Simulation summary

cluster of 2 In atoms on TiN(111) where the next N layer is replaced in full by O, most stable structure located, not reacted with the substrate; r2SCAN+rVV10 (remark: this method missed its lab check; an idealized termination); E$_b$ = [n E$_{adatom}$/slab − E$_{cluster}$/slab − (n − 1) E$_{slab}$]/n -0.12 eV; binding energy of one atom to the rest of the adsorbed cluster, relative to an isolated adatom (positive if bound) -0.24 eV; binding energy per atom relative to free atoms (positive = bound) 2.65 eV
splitting of CH$_2$NH$_2$* into co-products CH$_2$* and NH$_2$* on the (0001) face of cobalt; r2SCAN+rVV10//rev-vdW-DF2 (remark: not checked against measurements); reaction energy relative to isolated adsorbed species, without coadsorbate interactions -0.14 eV
untwisted double-layer WS$_2$ with staggered AbA BcB stacking order, site order bottom to top, uppercase = anion, E$_{ext}$ = D/ε0 along +z (up), fixed ions; DFT-LDA (remark: not checked against measurements); electronic contribution to the vertical polarizability per unit area over ε_0 (field derivative of the potential step) 10.33 Å
aqueous hydrolysis of the silicon model compound SiH$_2$(OH)-SiH$_2$OH at the Si-Si bond, microsolvated by 3 additional waters, in pure water, associative channel; ωB97M-V/SMD//B3LYP-D4 (remark: this method missed its lab check); electronic energy of the pre-reaction complex with respect to the separated reactants -41.8 kJ mol⁻¹; electronic energy ΔE of transition state 1 (2 hydrogen transfers and Si–O bond formation) referenced to the free reactants 36.9 kJ mol⁻¹; electronic energy of the first intermediate (adduct) relative to the separated reactants 33.7 kJ mol⁻¹; ΔE‡_elec (separated reactants → TS2, Si–Si bond rupture) 59.3 kJ mol⁻¹; INT2 electronic energy relative to infinitely separated reactants (bond broken, new substituent on the central atom) 21.9 kJ mol⁻¹; electronic energy of TS3 (3 H transfers) relative to the separated reactants 34.3 kJ mol⁻¹
splitting of CH$_2$C(C)O* into co-products CH$_2$* and CCO* on the (0001) face of ruthenium; harmonic transition-state theory on r2SCAN+rVV10//rev-vdW-DF2 (remark: the same calculation in rev-vdW-DF2 missed its lab check on barriers); log10 of the forward rate constant in s⁻¹ at 200 °C 7.9; log10 of the forward rate constant in s⁻¹ at 300 °C 9.0; log10 of the forward rate constant in s⁻¹ at 400 °C 9.7; base-10 logarithm of the per-site reverse rate constant in s⁻¹ at 300 °C and unit coverages 4.6
MoCl$_5$ on amorphous Al$_2$O$_3$ with 7.2 OH/nm², intact molecule, surface coverage 0.90 nm^-2; r2SCAN+rVV10 (remark: one small patch, and a learned potential made the glass; the surface is metastable, as it has a lower form); shortest adsorbate–surface Mo–O distance 2.09 Å; closest H···Cl hydrogen-bonding contact, surface O-H as donor 2.26 Å; largest-magnitude change in Mo-Cl bond length on adsorption (signed) 0.139 Å
Ge [Fd-3m], Sn on Ge's site at the coherent twin boundary on (111), charge 0; r2SCAN (VASP) (remark: not checked against measurements); segregation energy at the site closest to the fault plane (negative = bound) -0.032 eV
electron-impact cracking of SbO(OH)$_2$ gas to Sb(OH)$_2$⁺ + O + 2e⁻; CCSD(T)//ωB97X-D3(BJ) (remark: not checked against measurements); thermodynamic threshold energy at 0 K 10.61 eV
TiB$_2$ [P6/mmm], Al at the B position (Al$_{B}$); r2SCAN meta-GGA; Al Bader charge 1.73 e; μ(Al) 0.0 μB; relaxation volume 11.5 Å3; minimum Al-B distance 1.94 Å; minimum Al-Ti distance 2.45 Å
monoclinic HfO$_2$ [P2$_1$/c], La at the Hf position next to a H interstitial (La$_{Hf}$–H$_{i}$), N↑ − N↓ equivalent to 1 μB at q = -1 and 0 μB at q = -2, higher-lying local minimum at q = -1; HISS (remark: one charge is never the lowest (negative U); such values missed their lab check); E$_{rel}$ (q = -1, from the q = -2 geometry) 1.81 eV; Huang–Rhys factor S for relaxation in charge state -1 from the geometry of charge state -2 64; effective phonon frequency ħΩ for charge state -1 in the -1/-2 configuration coordinate diagram 25 meV; E$_{rel}$ (q = -2, from the q = -1 geometry) 2.19 eV; Huang–Rhys factor S for relaxation in charge state -2 from the geometry of charge state -1 66; effective phonon frequency ħΩ for charge state -2 in the -1/-2 configuration coordinate diagram 31 meV
(Al_Hf, V_O) defect pair at the 180° domain wall parallel to (010) in the polar orthorhombic Pca2₁ phase of Hf$_{0.5}$Zr$_{0.5}$O$_2$, charge state +1, 3-fold O site, defect positions (0, 0, 0) and (-0.25, -0.25, -0.25) in the cell of the nonpolar parent phase, alternating cation layers along c, tetragonal pattern and polar-layer registry preserved, 1 defect/53 Å² of wall; r2SCAN+rVV10; shortest bond length of Al at its most favourable position at the domain wall 1.82 Å; Al Bader charge at the energetically favoured wall site 2.58 e; shortest bond distance around Al in the more stable domain 1.82 Å; Q$_B$(Al), lower-energy domain 2.59 e
N,N'-dimethylacetamidinate (Me-amd) dissociation Al(Me-amd)(CH$_3$)* → Al(CH$_3$)* + Me-amd* on Al/Sc-terminated Al$_3$Sc(111), Me-amd: N,N'-dimethylacetamidinate; RPBE//rev-vdW-DF2 (remark: this method puts whole depositions too far uphill); reaction energy relative to isolated adsorbed species, without coadsorbate interactions 0.41 eV
trimethylindium on a clean copper (111) surface, intact molecule, surface coverage 1.14 nm^-2; r2SCAN+rVV10 (remark: at best metastable, as a reacted form is lower in r2SCAN+rVV10); shortest adsorbate–surface In–Cu distance 2.81 Å; largest-magnitude change in In-C bond length on adsorption (signed) 0.047 Å
(010) β-Ga$_2$O$_3$ hydroxylated to 5.8 bridging and 5.8 terminal OH/nm², surface Ga atom (bonded to 4 O; 3.4 Å below the surface's top heavy atom; one of 4 alike); HSE06 ΔSCF on r2SCAN+rVV10 geometries (remark: its lab check passed, but had no case like this; its calibration, in a metal, may not carry over); vacuum-referenced Ga 2p3/2 core-level binding energy calibrated against one experimental peak 1122.84 eV
In-O bond breaking by OH⁻(aq) in In$_2$O$_3$ modeled as an In(OH)F(H$_2$O)-OIn(OH)$_2$(H$_2$O) cluster, microsolvated by 3 additional H2O, c(etchant) = 1 mol/L, bond hydrolysis; ωB97M-V/SMD//B3LYP-D4 (remark: this method missed its lab check; the change with temperature is unreliable; the metal has fewer neighbors than in many solids, so may react far more easily than its film; the metal may hold too few waters; ωB97M-V's barriers on metals are below measured ones; forms with a further bridge, which can be much lower, were left out); overall free-energy barrier ΔG‡ (80 °C, largest climb from the reactants or any earlier minimum) 36.5 kJ mol⁻¹; per-bond log10 TST rate (rate in s⁻¹) for 1 M etchant at T = 80 °C 7.5
InGaZnO4 [P2/m], W on In's site next to a vacancy of Ga, Ga and Zn ordered in rows, charge +2, spin 1, on the In site with 6 O at a mean 2.19 Å, about C1 symmetry, nucleus: W with 7 O at 1.79 to 2.44 Å, part of the defect, 4.5 Å from the atom with the most spin; HSE06 hybrid DFT (remark: transition-metal guests' couplings missed their lab check; the PAW potential made test molecules' isotropic parts too large; the isotropic part lacks core polarization; in a test radical the isotropic part was over 25% off the all-electron value); A$_{iso}$(¹⁸³W) 0.07 MHz
RhBi2 [P21/c], r2SCAN structure, axes b < a < c; r2SCAN + SOC + Boltzmann transport with a constant mean free path (remark: the same calculation in r2SCAN missed its lab check; its Fermi surface is small, so slight doping could change this greatly; so anisotropic that a polycrystal's value can lie far from the mean); direction-averaged ordinary low-field Hall coefficient R$_H$ at 295 K (negative for electrons) 47.7 ×10⁻¹⁰ m³/C
B3 AlAs, Al vacancy defect (Vac$_{Al}$), most stable configuration of each charge state; HSE06 hybrid DFT (remark: the spin is unsure; not checked against measurements); elastic dipole P at charge 0, with P$_{ij}$ = P δ$_{ij}$ (positive for expansion of the host) -2.4 eV
isolated neutral N–Bi atom pair, lab energies for Bi on stationary N, classical scattering off the repulsive wall of the lowest electronic state found; scalar-relativistic r2SCAN (remark: not checked against measurements); elastic stopping cross section at 1592 eV 623 eV Å²; elastic stopping cross section at 4776 eV 1100 eV Å²; elastic stopping cross section at 15920 eV 1840 eV Å²; elastic stopping cross section at 47759 eV 2590 eV Å²
hydroxylated monoclinic ZrO2(-111), with 2.3 terminal OH, 2.3 bridging OH and 2.3 H2O per nm², surface Zr atom (bonded to 6 O; 2.1 Å below the surface's top heavy atom; one of 3 alike); PBEsol ΔSCF on r2SCAN+rVV10 geometries (remark: its lab check passed, but had no case like this; its calibration, in a metal, may not carry over; less sure for a transition metal in a compound); vacuum-referenced Zr 3d5/2 core-level binding energy calibrated against one experimental peak 186.08 eV
CHCC on the silicon-terminated (021) surface of C49-phase TiSi$_2$ (lattice parameters a < c < b); rev-vdW-DF2 (remark: this method missed its lab check); E$_{form}$ using CH$_4$ gas and H$_2$ gas as references 3.89 eV
amorphous oxide of In and Ga in the atomic ratio 1:2, O atom (bonded to 2 In and 1 Ga; 2.98 Å from the defect) at interstitial H (charge -1; as a hydroxyl; nearest metals Ga at 2.5 Å, In at 2.6 Å, Ga at 2.6 Å, In at 2.8 Å and Ga at 2.9 Å); HSE06 on r2SCAN geometries (remark: such values missed their lab check; a learned potential made the glass; metals trap two of the electrons, and in HSE06 such forms are almost never as stable as charge +1; includes a lasting rearrangement of the glass); C_Q(¹⁷O) 5.13 MHz
N at O's lattice site in an m-HfO$_2$(010) stack between TiN(001) electrodes, 2.1 Å from the outermost electrode layer at interface 1, site with 3 Hf + 1 Ti nearest neighbours, areal density 9.4×10¹³ cm⁻²; GGA-PBEsol (remark: one site in one model; includes another atom's leaving its site); change in the electrode's Bader electron count caused by the defect -0.33; nitrogen Bader charge -1.49 e
NMe3 adsorbed on bare monoclinic WO3(001), intact molecule, surface coverage 0.92 nm^-2; HSE06-D3//r2SCAN+rVV10; adsorption energy, negative when adsorption is favourable -1.16 eV